First-principles data

With r2SCAN meta-GGA, we obtain for Rh substituting for Al (RhAl) in YAG (Y3Al5O12) in #230 (16a site, CN = 6 (O), d_avg = 1.92 Å) a net atomic charge of Rh from Bader analysis, defect charge state +3 of 2.01 e, a net atomic charge of Rh from Bader analysis, defect charge state +2 of 1.90 e, a net atomic charge of Rh from Bader analysis, defect charge state +1 of 1.70 e, a net atomic charge of Rh from Bader analysis, defect charge state 0 of 1.38 e, a net atomic charge of Rh from Bader analysis, defect charge state -1 of 1.02 e and a net atomic charge of Rh from Bader analysis, defect charge state -2 of 0.63 e.